crystal  system  theory  remark  core-electron binding energy shift ΔCEBE of Zn 2p from the Zn mean in the defect-free film [eV]
a-InGaZnO4  Zn atom (neighbours O at 1.99, 2.08, 2.14 and 2.21 Å; H at 1.72 Å; nearest metal In at 3.05 Å; 1.72 Å from the defect) at an O vacancy holding one H (charge -1; as H on metal; the missing O was bonded to 2 Ga and 1 Zn; nearest metals Ga at 1.9 Å, Zn at 2.1 Å, Ga at 2.7 Å, Ga at 3.1 Å and Zn at 3.4 Å)  HSE06 ΔSCF on r2SCAN geometries  not checked against measurements; a learned potential made the glass; it may ionize in a larger cell; metals trap two of the electrons, and in HSE06 such forms are almost never as stable as charge +1; without the cell's charged background, about 0.2 eV higher per unit of positive charge  0.13